First-principles data

Q: What does MS-B86bl give for BeAg2SnTe4 [I-42m] (+1.5% shear strain between [100] and [001])?
A: The DOS near E_F (about ±0.2 eV) is 0.143 states/eV per atom.

Task: estimate the r2SCAN meta-GGA result for Y3Ru2In [P4/mmm] (+2% biaxial strain in the (110) plane, other dimensions held).
Answer: DOS near E_F (about ±0.2 eV) 0.519 states/eV per atom, elastic strain energy 9.989 meV/atom and average in-plane normal stress (+ tensile, − compressive) 3.459 GPa

Task: estimate the r2SCAN+rVV10 result for GeTiN2O [No. 107] (with the lattice vectors of HfTiN2O).
Answer: DOS near E_F (about ±0.2 eV) 0.025 states/eV per atom

Q: What does WC give for LuZnGa2 [No. 123]?
A: The DOS near E_F (about ±0.2 eV) is 0.265 states/eV per atom and the Fermi-surface average of v_F is 9.294 10⁵ m/s.

Q: What does HSE06 hybrid DFT give for BaMg2AgGa [No. 107]?
A: The DOS near E_F (about ±0.2 eV) is 0.518 states/eV per atom.

Q: What does DFT (PBEsol) give for Sc4Au3Tl [R-3m] (at 3 GPa)?
A: The DOS near E_F (about ±0.2 eV) is 0.854 states/eV per atom.

Q: What does HSE06 hybrid DFT give for TaAu [Cmcm]?
A: The DOS near E_F (about ±0.2 eV) is 0.589 states/eV per atom, the Fermi-surface average of v_F is 5.068 10⁵ m/s, the G_Hill is 51.47 GPa, the modulus of elasticity (Hill average) is 142.1 GPa, the polycrystalline Poisson's ratio ν (Hill average) is 0.380 and the aggregate compressional wave velocity V_P is 3.844 km s⁻¹.

Q: What does r2SCAN+SOC give for Ti2S [P-3m1]?
A: The DOS near E_F (about ±0.2 eV) is 0.417 states/eV per atom.

Experiment gives unstrained MnGaGe (Cu2Sb type, P4/nmm) an ordered moment of 1.66 μB (for Mn, M(I) site).
Q: What does AM05 give for MnGaGe [No. 129] (ε_[100] = -2.4%, uniaxial)?
A: The DOS near E_F (about ±0.2 eV) is 0.662 states/eV per atom, the spin polarization P close to the Fermi level is -52.22 %, the largest on-site spin moment is 1.733 μ_B and the uniaxial stress σ (positive in tension) is -2.637 GPa.

Q: What does r2SCAN+rVV10 give for ReMoB2 [No. 38] (with the lattice vectors of ReCrB2)?
A: The DOS near E_F (about ±0.2 eV) is 0.366 states/eV per atom and the Fermi-surface average of v_F is 7.230 10⁵ m/s.

Task: estimate the DFT (PBEsol) result for PbCrF6 [No. 148] (with the lattice vectors of CaCrF6).
Answer: DOS near E_F (about ±0.2 eV) 0.883 states/eV per atom, spin polarization P close to the Fermi level 100 % and largest on-site spin moment 1.713 μ_B

Task: estimate the r2SCAN meta-GGA result for ZrAuCd4 [No. 191].
Answer: DOS near E_F (about ±0.2 eV) 0.471 states/eV per atom

Task: estimate the HSE06 hybrid DFT result for TiPt5P [No. 123] (+0.75% shear deformation between [110] and [001]).
Answer: DOS near E_F (about ±0.2 eV) 0.406 states/eV per atom, elastic strain energy 0.127 meV/atom and shearing stress (τ) 0.378 GPa

Q: What does r2SCAN+SOC give for B2 RuZr [No. 221]?
A: The DOS near E_F (about ±0.2 eV) is 0.257 states/eV per atom and the Fermi-surface average of v_F is 7.389 10⁵ m/s.

Q: What does DFT (PBEsol) give for Ag2CuSbS4 [No. 121]?
A: The DOS near E_F (about ±0.2 eV) is 0.163 states/eV per atom, the G_Hill is 18.37 GPa, the modulus of elasticity (Hill average) is 50.56 GPa, the C11 is 79.32 GPa, the C12 is 58.34 GPa and the C13 is 62.89 GPa.

Task: estimate the r2SCAN meta-GGA result for CrMn2Ni [No. 123] (ε_[100] = -0.75%, uniaxial) (remark: doubtful).
Answer: DOS near E_F (about ±0.2 eV) 0.515 states/eV per atom, Fermi-surface average of v_F 3.698 10⁵ m/s, spin polarization P close to the Fermi level -14.98 %, largest on-site spin moment 3.767 μ_B, elastic strain energy 0.235 meV/atom and uniaxial stress σ (positive in tension) -0.715 GPa

Q: What does HSE06 hybrid DFT give for Co4PtNi [No. 191] (under 3 GPa)?
A: The DOS near E_F (about ±0.2 eV) is 0.361 states/eV per atom, the spin polarization P close to the Fermi level is -41.51 % and the largest on-site spin moment is 2.221 μ_B.

Q: What does DFT-LDA give for VAu7 [No. 225]?
A: The DOS near E_F (about ±0.2 eV) is 0.730 states/eV per atom, the spin polarization P close to the Fermi level is 44.08 % and the largest on-site spin moment is 2.410 μ_B.

Q: What does HSE06 hybrid DFT give for Y2PtAu [No. 123] (remark: doubtful)?
A: The DOS near E_F (about ±0.2 eV) is 0.471 states/eV per atom and the Fermi-surface average of v_F is 7.913 10⁵ m/s.

Task: estimate the DFT (PBEsol) result for LiZrCu4 [No. 216] (+4.5% shear deformation between [110] and [001]).
Answer: DOS near E_F (about ±0.2 eV) 0.585 states/eV per atom, elastic strain energy 5.732 meV/atom and shearing stress (τ) 3.030 GPa

Q: What does vdW-DF give for Ti6IrBi [No. 200] (biaxial ε_∥ = +0.5%, (001) plane)?
A: The DOS near E_F (about ±0.2 eV) is 1.139 states/eV per atom.

Task: estimate the DFT (PBEsol) result for Pt4AgTiCu4 [Pmmm] (at 20 GPa).
Answer: DOS near E_F (about ±0.2 eV) 0.474 states/eV per atom

Task: estimate the HISS result for D022 TaAl3.
Answer: DOS near E_F (about ±0.2 eV) 0.096 states/eV per atom

Q: What does DFT (PBEsol) give for Zr4RuRh [No. 123]?
A: The DOS near E_F (about ±0.2 eV) is 0.790 states/eV per atom, the G_Hill is 64.45 GPa, the modulus of elasticity (Hill average) is 168.9 GPa, the C11 is 256.6 GPa, the C12 is 106.9 GPa and the C13 is 103.5 GPa.